r²SCAN+rVV10 run on TiGeTe4 (Cmc2_1) finished: lattice thermal conductivity along the a axis at 300 K from the Boltzmann transport equation with r2SCAN = 6.25 W m-1 K-1, κ_L along b at 300 K (r2SCAN, phonon BTE) = 0.89 W m-1 K-1, κ_L,c(300 K) from DFT (r2SCAN) + phonon BTE = 2.20 W m-1 K-1, phonon mean free path at which the normalized cumulative κ_L reaches 0.5 (BTE with r2SCAN, T = 300 K) = 33.7 nm, lattice contribution to the thermal conductivity at 300 K (directional average, single isotope per element, r2SCAN + BTE) = 3.18 W m-1 K-1, r2SCAN BTE 4ph share of heat-carrying phonon scattering at T = 300 K = 8.0 %
r²SCAN+rVV10 run on ZnAs2 (I4122) finished: ρ = 5.65 g cm⁻³, energy relative to competing phases = 66 meV/atom, cohesive energy = 2.74 eV/atom [observed: ZnAs2 (P21/c): density 5.08 g/cm³]